Computed values

amorphous InGaZnO₄ cooled from the melt at 3 K/ps, Ga atom (bonded to 4 O; 3.95 Å from the defect) at an O vacancy holding two H (charge +2; as one H on metal and a hydroxyl; the missing O was bonded to 2 In and 1 Ga; nearest metals Ga at 1.9 Å, In at 2.0 Å, In at 2.3 Å, Ga at 3.3 Å and Zn at 3.6 Å) / DFT-r2SCAN (remark: such values missed their lab check; a learned potential made the glass) / quadrupole coupling C_Q of ⁷¹Ga -13.5 MHz / field-gradient asymmetry η 0.42